formula	system	theory	remark	IIR per cell (E ⊥ surface) [km/mol]
hydroxylated monoclinic HfO₂(1̄11) with terminal and bridging OH densities of 2.3 and 2.3 nm⁻² respectively	band of the N-H stretch of NH bonded to C and Hf (one mode per cell) at the reacting site after the step OH* + aniline → NHPh* + H2O, cell covering 1.3 square nanometres	rev-vdW-DF2	not checked against measurements; the product may have lower forms	3.3